Calculated properties

crystal & symmetry & case & theory & remark & result \\
\hline
LiIr & P-6m2 & - & r2SCAN meta-GGA & not checked against measurements & squared Drude plasma frequency (ħω_p)² along a 77.4 eV²; squared Drude plasma frequency (ħω_p)² along c 0.258 eV² \\
bimolecular gas-phase abstraction step CH$_3$ + TaI$_5$ → CH$_3$I + TaI$_4$ & - & - & PBE0-D3(BJ)//ωB97X-D3(BJ) & the same calculation in ωB97M-V missed its lab check on transition metals' reaction enthalpies; strong spin-orbit coupling is left out & H(products) − H(reactants) at 298 K -53.9 kJ/mol \\
clean Si(100)-p(2×2) with buckled dimers & - & C atom (bonded to O and W; C-O 1.14 Å, C-W 2.10 Å; one of 2 alike) of intact adsorbed W(CO)6, surface coverage 0.85 nm⁻² & r2SCAN on r2SCAN+rVV10 geometries & at best metastable, as a reacted form is lower & ground-state QTAIM charge of C 0.93 e; full span of initial-state C 1s XPS shifts within the set of like atoms (highest − lowest) 0.07 eV \\
hydroxylated monoclinic ZrO2(-111), with 4.5 bridging OH per nm² & - & H2 adsorbed on a full inhibitor layer of bis(dimethylamino)dimethylsilane (bound by SiMe2(NMe2)2 + H* → SiC4H12N* + C2H7N; 2.3 per nm²), 1.33 nm² cell & HSE06-D3(BJ)//r2SCAN+rVV10 & r2SCAN+rVV10 missed its lab check on layers' densities and losses & adsorption energy for molecular (undissociated) adsorption, negative if favorable -0.14 eV \\